Computed values

compound & symmetry & system & method & remark & result \\
\hline
adsorbed Ir monomer on Mo(110) stretched biaxially by 3% & - & - & PBEsol & the same calculation in r2SCAN+rVV10 missed its lab check on metal adatoms & adsorption energy referenced to the isolated gas-phase atom (negative if bound) -8.234 eV \\
CH2-bridged OSG (SiCOH) with CH2 at 25% of the bridging sites (modeled as Si32C16O48H32) & - & one Cl2 molecule, lowest-energy site in one cell, centered 2.44 Å from the nearest atom of the pristine glass, shortest contact Cl–H 2.62 Å & rev-vdW-DF2 on r2SCAN+rVV10 geometries & not checked against measurements; the glass is a bond-switching model; for the intact gas, which may also react with the glass & E_sol (vs. free gas, < 0 if bound) -0.47 eV \\
decomposition of adsorbed CHCHCH to adsorbed C2H2 and adsorbed CH on N/Ti-terminated TiN(100) & - & - & rev-vdW-DF2 & - & C–C separation in the transition state of the bond undergoing scission 2.28 Å; magnitude of the imaginary vibrational wavenumber at the saddle point, slab kept rigid 134 cm^-1; transition-state net Bader charge of the adsorbate -0.42 e; zero-point energy contribution to the forward activation barrier -0.02 eV \\
O-vacancy defect near the interface of an amorphous Al2O3 film on amorphous In3GaZn2O8 & - & 1.4 Å into the amorphous Al2O3 from interface 2, total charge 0, reaction: the O vacancy + H2 → 2 H on its cations & r2SCAN + transition-state theory with a kT/h prefactor & one path at one site in one model; the reactants have a lower arrangement; not checked against measurements & log10 of the forward rate constant (s⁻¹) from the ZPE-corrected barrier at 125 °C 5.3; log10 of the forward rate constant (s⁻¹) from the ZPE-corrected barrier at 400 °C 8.6 \\
tetragonal (P42/nmc) phase of HfO2 doped with B on 6.25% of cation sites, with 1.56% of the O sites vacant for charge compensation & - & unstressed, disorder represented by a single Hf30B2O63 quasirandom cell & r2SCAN+rVV10 & the tetragonal cell is distorted, and is tetragonal only on average & crystallographic density 10.052 g/cm3; effective frequency of the polar phonons 258 cm^-1 \\
alpha-quartz silica & P3221 & Pt_i, energetically preferred configuration in each charge state & DD-r2SCAN & not checked against measurements & min eig(Pij), elastic dipole tensor, q = +2, EF − E_VBM = 0 (positive for expansion) -5.4 eV; middle eigenvalue of the elastic dipole tensor, charge state +2, EF at the valence band maximum (positive for lattice expansion) 5.3 eV; highest principal component of the elastic dipole tensor, P_max (charge state +2, Fermi level at the valence band maximum, positive for expansion of the host) 8.0 eV \\
splitting of GaCl(g) into atomic gallium and atomic chlorine & - & - & r2SCAN-D4//ωB97X-D3(BJ) & not checked against measurements & energy required to break the bond at T = 0 K 4.80 eV \\
amorphous TiO2 surface with an OH density of 4.1 nm⁻² & - & bis(ethylcyclopentadienyl)ruthenium adsorbed, lateral cell area: 1.46 nm² & transition-state theory on r2SCAN+rVV10 & not checked against measurements; one patch of a glass that a learned potential made & Arrhenius activation energy of molecular desorption at 250 °C 1.14 eV; log10 of the prefactor of molecular desorption in s⁻¹ at 250 °C 17.5; log10[k_des,mol (s⁻¹)] at 150 °C 3.9; log10[k_des,mol (s⁻¹)] at 250 °C 6.6; log10[k_des,mol (s⁻¹)] at 350 °C 8.3; log10[k_des,mol (s⁻¹)] at 450 °C 9.5 \\
amorphous In-Ga oxide (In:Ga = 3:1) & - & O atom (bonded to 3 In; 3.88 Å from the defect) at an O vacancy (charge 0; the missing O was bonded to 4 In; nearest metals In at 1.8 Å, In at 2.2 Å, In at 2.3 Å, In at 2.4 Å and Ga at 3.6 Å) & r²SCAN & not checked against measurements; a learned potential made the glass; with the core hole its sign may differ & initial-state O 1s core-level binding energy shift relative to the O average in the defect-free film -0.44 eV; initial-state ΔBE(O 1s) vs. the same atom without the defect -0.22 eV \\
the gas-phase dissociative ionization e⁻ + ReOCl2 → ReCl2 + O⁺ + 2 e⁻ & - & - & ωB97M-V//ωB97X-D3(BJ) & not checked against measurements & 0 K thermochemical limit for the reaction 20.23 eV \\
α-alumina & - & Ni_Al, q = -1, spin state 2S = 2 & r²SCAN & - & minimum principal value of the onsite force-constant tensor Φii of the nickel atom 15.9 eV/Å²; Ni self-force constant in the principal direction of intermediate stiffness 19.3 eV/Å²; on-site force constant of Ni along the stiffest direction 19.3 eV/Å² \\
isolated system of one neutral bromine atom and one neutral indium atom & - & lowest state identified, negative values mean the indium end is negative & scalar-relativistic r2SCAN & - & dipole moment with the atoms 1.3 Å apart -2.21 D; dipole moment with the atoms 1.4 Å apart -2.25 D; dipole moment with the atoms 1.5 Å apart -2.19 D; dipole moment with the atoms 1.6 Å apart -2.02 D; dipole moment with the atoms 1.8 Å apart -1.35 D; dipole moment with the atoms 2 Å apart -0.33 D \\
gas-phase dissociative ionization e⁻ + Me2NNH2 → NMe2⁺ + NH2 + 2 e⁻ & - & parent molecule: 1,1-dimethylhydrazine & CCSD(T)//ωB97X-D3(BJ) & a ground state's spin is unsure; the ion is taken intact, though it has a lower isomer & 0 K thermochemical limit for the reaction 11.52 eV \\
subsurface interstitial H under the Si-terminated tetragonal MoSi2(112) surface & - & the most weakly bound atom of an adsorbed layer of 9.7 H atoms/nm² (8 per cell), with the others left on the surface, most stable site 2.15 to 4.3 Å deep & r2SCAN+rVV10 on rescaled rev-vdW-DF2 geometries & the same calculation in rev-vdW-DF2 missed its lab check on pure metals & ΔE relative to on-surface H 1.27 eV \\
amorphous InGaZnO_x (In/Ga/Zn molar ratio 2/1/1) & - & O vacancy (charge +1; the missing O was bonded to 1 Ga and 2 Zn; nearest metals Ga at 1.8 Å, Zn at 2.0 Å, Zn at 2.8 Å, Zn at 3.0 Å and Zn at 3.3 Å) & LAK on r2SCAN geometries & not checked against measurements; a learned potential made the glass; this form is never the stable one in HSE06 & standard deviation σ of the entire In, Ga and H hyperfine pattern in ESR 92.5 mT; rms EPR linewidth ΔB_rms (whole pattern, In, Ga and H hyperfine structure, top-contributing nucleus left out) 8.4 mT; spin participation ratio (as a fraction of a cell of about 170 atoms) 0.033 \\
SiCl2N(CH3)2 adsorbed on Si-terminated ZrSi2(021) (axes c < a < b) & - & - & rev-vdW-DF2 & this method missed its lab check & E_f vs. CH4(g), NH3(g), SiH4(g), HCl(g) and H2(g) -1.51 eV \\
an interstitial O at the 180° domain wall on (010) in polar orthorhombic (Pca21) Hf0.5Zr0.5O2 & - & with the tetragonal pattern reversed and the polar layers in register, which is locally Pbca, cations ordered in planes that alternate along c, charge -2, defect at (0.5, 0, 1) of the non-polar parent's cell, one defect per 53 Å² of wall & HSE06 on r2SCAN+rVV10 geometries & not checked against measurements; the defect partly reverses its neighbours; the defect changes its form as the wall passes; a layer can be half reversed, so the wall's places are only nominal; the extra O can hold its layer partly reversed; uncorrected for its images' field, which can attract the wall & defect-to-DW binding energy (positive means attraction) 0.023 eV \\
Hf0.5Zr0.5O2 (polar orthorhombic, No. 29) doped with Ga on 3.12% of cation sites and F on 1.56% of anion sites & - & fully relaxed, one Zr16Hf15GaO63F SQS, uniform switching through the tetragonal P4_2/nmc structure & PBEsol & the same calculation in r2SCAN+rVV10 missed its lab check; real films switch at far lower fields & intrinsic coercive field from the maximum slope of the switching path, forward 12.7 MV/cm; ideal coercive field from the steepest point of the switching energy profile, backward 10.7 MV/cm \\
supported W_6 cluster on bare ZrN(100) & - & unreacted adsorbed state & r2SCAN+rVV10 & this method missed its lab check; the program warned about an electronic state & energy of the heaped or upright form less the flat-lying form -0.88 eV \\
4H-SiC (P63mc) with B on 0.781% of the Si sites (3.8×10²⁰ cm⁻³) & - & periodic array of neutral dopants, site beside 4 C (hexagonal), at the undoped r2SCAN lattice, site symmetry 3m & r²SCAN & not checked against measurements; another form is close in energy, and other methods may prefer it & relative change in lattice parameter c on relaxing the cell -0.053 %; lattice strain ε⊥c for an unconstrained cell -0.092 %; dopant lattice expansion coefficient β = (Δa/a)/N -2.09 Å3; calculated lattice-strain contribution to the doping-induced band gap change -0.002 eV \\
disilicon dinitride oxide (Si2N2O) & Cmc21 & Al_Si–V_O, charge 0, spin 1/2, about C1 symmetry, nucleus: N with 3 Si at 1.71 to 1.74 Å, 1.71 Å from the atom with the most spin, the highest in isotropic coupling's size of 3 such & r2SCAN on HSE06 geometries & this charge is never the stable one & CQ(¹⁴N) -2.16 MHz; integrated spin magnetization in the atom's Voronoi volume 0.067 electrons \\
an intermediate of the gas-phase reaction Hf(N(CH3)2)3Cp + SiH(NH2)3 → HfH(N(CH3)2)2Cp + Si(NH2)3(N(CH3)2) & - & singlet, with both the old and the new bonds; second reactant: a molecular model of a hydride on nitride; surface modeled: silicon nitride & ωB97X-D3(BJ) & - & separation of the silicon and nitrogen atoms between which the reaction forms a bond 1.83 Å; Mayer bond index of the Si-N bond that the reaction creates 0.85 \\
Cu & Fm-3m & Mo-Cl pair (Mo on Cu's site and Cl on Cu's site), 108-site supercell & PBEsol on rescaled r2SCAN geometries & not checked against measurements; only an order of magnitude, with no vibrational entropy & equilibrium log₁₀[c_pair/(c1 c2)] in dilute solution at 100 °C (c1 and c2 for unpaired atoms, all concentrations per host atom) 3.1; equilibrium log₁₀[c_pair/(c1 c2)] in dilute solution at 400 °C (c1 and c2 for unpaired atoms, all concentrations per host atom) 2.4 \\
pristine aluminum (111) substrate & - & surface Al atom (bonded to 9 Al, and to Mo of the adsorbate; 0.1 Å below the adsorbate-free surface's top heavy atom; one of 3 alike) beside the adsorbed product of the step MoO2Cl2 → MoOCl2* + O*, at a coverage of 0.91/nm² & r2SCAN ΔSCF on r2SCAN+rVV10 geometries & its lab check passed, but had no case like this; the product may have lower forms & EB(Al 2p3/2) (EF = 0, calibrated to one experimental line) 72.45 eV; binding energy offset of the aluminum 2p3/2 photoemission peak from the substrate's own peak -0.20 eV; initial-state contribution to the Al 2p3/2 core-level shift relative to the substrate peak -0.23 eV; core-hole screening contribution to the Al 2p3/2 BE shift relative to the substrate signal 0.03 eV \\
tin replacing aluminum at a Σ5 (310)[001] symmetrical tilt boundary in CsCl-structured NiAl & - & solute coverage of 3.86 nm⁻² & r²SCAN & - & shortest Sn–Ni interatomic distance 2.68 Å; minimum Sn–Sn separation 2.86 Å; shortest Sn–Al interatomic distance 2.99 Å; change in grain boundary normal expansion with respect to the clean boundary 0.14 Å \\
Ir/Ir(211) & - & simulation cell of 1.09 nm² in the surface plane & RPBE//rev-vdW-DF2 & not checked against measurements; at best metastable in rev-vdW-DF2; lies above a mixture of thinner and denser layers in rev-vdW-DF2 & integral formation energy per adsorbate at 17.4 nm⁻², Ir(s) reference 0.30 eV \\
MoI3 adsorbed on Mo/N-terminated β-Mo2N(001) & - & - & rev-vdW-DF2 & some starts fell apart, so it may be short-lived & shortest Mo-N distance (adsorbate Mo, surface N) 1.94 Å; minimum Mo(ads)-Mo(surf) bond distance 2.62 Å; shortest I-Mo distance (adsorbate I, surface Mo) 2.81 Å; d_max(Mo-I) within the adsorbate 3.19 Å \\
Te vacancy in freestanding monolayer 2H-MoTe2 & - & - & r2SCAN+rVV10 + SOC & such values missed their lab check & (−/2−) CTL above the VBM 1.61 eV; (−/2−) CTL below the CBM -0.58 eV; (-1/-2) charge transition level relative to the vacuum level -3.33 eV \\
aqueous-phase reaction of H3PO4 with Si(SiH3)(OH)2-SiH3 (Si cluster model) that breaks the Si-Si bond & - & reactants plus 3 explicit H2O, etchant conc. 1 M, direct non-adduct route & ωB97M-V/SMD//B3LYP-D4 & this method missed its lab check & G(reactant complex) − G(separated reactants) at 25 °C 18.1 kJ mol⁻¹; activation free energy with respect to the isolated reactants at 25 °C (Si–Si scission with Si–O formation and 3 H transfers) 92.1 kJ mol⁻¹; ΔGPC relative to isolated reactants (T = 25 °C) -97.6 kJ mol⁻¹ \\
YF3 (010) & - & reaction Y* + F* + SiCl4(g) → YCl* + SiFCl3(g) at a top Y atom (originally bonded to 8 F), lateral cell area of 1.66 nm² & rev-vdW-DF2//r2SCAN+rVV10 & not checked against measurements & energy of reaction for ligand uptake -0.32 eV \\
hydroxylated m-ZrO2(-111) with 4.5 × 10¹⁴ bridging OH/cm² & - & reaction O-H* + SiMe2(NMe2)2 → O-SiMe2(NMe2)* + HNMe2 (SiMe2(NMe2)2 = bis(dimethylamino)dimethylsilane), 1.33 nm² supercell, gas pressure 10 Pa & transition-state theory on HSE06-D3(BJ)//r2SCAN+rVV10 & not checked against measurements & Ea,des of the gaseous product at 250 °C (Arrhenius) 0.38 eV; log10(k_des/s⁻¹) of the gaseous product at 250 °C 12.6 \\
gaseous Ir(MeCp)(CO) & - & name: carbonyl(methylcyclopentadienyl)iridium & binary-encounter-Bethe (BEB) theory on Hartree-Fock orbitals with an ωB97M-V threshold & not checked against measurements; Hartree-Fock's electronic state may differ from DFT's; a ground state's spin is unsure & total electron ionization cross section at 8 eV 0.203 Å²; total electron ionization cross section at 10 eV 0.841 Å²; total electron ionization cross section at 12 eV 1.88 Å²; total electron ionization cross section at 15 eV 3.80 Å²; total electron ionization cross section at 20 eV 7.86 Å²; total electron ionization cross section at 30 eV 14.3 Å² \\